Simulation summary

Formula  Space group  Case  Functional  Transition-state gold magnetic moment [μB]  Saddle-point relaxation volume [Å³]  Minimum Au-Al distance at the transition state [angstrom]  Minimum Au-Nb distance at the transition state [angstrom]
Al₃Nb  I4/mmm  vacancy-assisted gold migration, on Al's site, paired with a vacancy of Al  r2SCAN  0  5.2  2.42  2.73